DFT results

| Compound | Symmetry | Case | Method | Remark | Density of states N(E) averaged over approximately EF ± 0.4 eV [states/eV per atom] | Spin polarization near the Fermi level [%] | Total spin moment per cell [μ_B] | Maximum spin magnetic moment on a single atom [μ_B] |
|---|---|---|---|---|---|---|---|---|
| Zn2SbNi3O8 | R-3m, rhombohedral | Au_Zn defect, 1/4 substitution | r2SCAN meta-GGA | not the ground state | 0.260 | 89.21 | 9 | 1.437 |